| crystal | space group | case | method | result |
|---|---|---|---|---|
| CsCl-type LaIn | Pm-3m | - | r²SCAN+SOC | density of states within about 0.2 eV of the Fermi level 0.462 states/eV per atom; mean Fermi velocity 4.077 10⁵ m/s |
| In5MnLa | P4/mmm, #123 | (100) in-plane biaxial strain of -1% | rMS-RPBEl | density of states within about 0.2 eV of the Fermi level 0.537 states/eV per atom; spin polarisation near the Fermi level -18.86 %; largest spin moment on one atom 3.321 μB |